* R-3c Zr3O(10-11) on Fm-3m copper(100): r²SCAN+rVV10 work of separation 3.22 J/m², shortest distance across 2.32 Å, contact potential -1.43 eV
* I41/amd yttrium disilicide (101) on I41/a hafnium germanate (103): r²SCAN+rVV10 (remark: this method failed a lab check: work of separation) work of separation 2.57 J/m²
* Fd-3m Fe3O4(111) on P42/mnm TaO2(100): r²SCAN+rVV10 work of separation 2.07 J/m², shortest distance across 1.82 Å, contact potential 0.233 eV
* Immm LiC(101) on Pm-3m barium stannate (110): r²SCAN+rVV10 work of separation 1.22 J/m², shortest distance across 1.80 Å, interface dipole -1.05 eV
* Pnma tin monosulfide (100) on Pm-3m barium stannate (110): r²SCAN+rVV10 work of separation 0.718 J/m², shortest distance across 2.01 Å, interface dipole -0.608 eV
* I41/amd tin(100) on P63/mmc hafnium(10-11): r²SCAN+rVV10 work of separation 3.09 J/m², shortest distance across 2.98 Å, contact potential 0.146 eV
* Fm-3m rubidium hydride (100) on P63mc indium nitride (10-10), lattice match 2: r²SCAN+rVV10 work of separation 0.873 J/m², shortest distance across 1.85 Å, interface dipole -2.94 eV
* P63/mmc Ti2AlN(0001) on P-421c Pd4Se(100): r²SCAN+rVV10 work of separation 5.44 J/m², shortest distance across 2.58 Å, contact potential 0.0249 eV
* P21/c Co2Al9(001) on Fm-3m gold(100): r²SCAN+rVV10 work of separation 3.11 J/m², shortest distance across 2.49 Å, contact potential -0.993 eV
* Pnma LaAsTe(100) on P63mc cadmium selenide (10-10): r²SCAN+rVV10 work of separation 0.800 J/m², shortest distance across 2.62 Å, interface dipole -1.97 eV
* P42/mnm chromium dioxide (110) on Fm-3m copper(111), lattice match 3: r²SCAN+rVV10 work of separation 2.28 J/m², shortest distance across 1.91 Å, contact potential 1.09 eV
* Fm-3m sodium selenide (111) on Fm-3m strontium chloride (111): r²SCAN+rVV10 work of separation 0.472 J/m², shortest distance across 3.23 Å, interface dipole -0.982 eV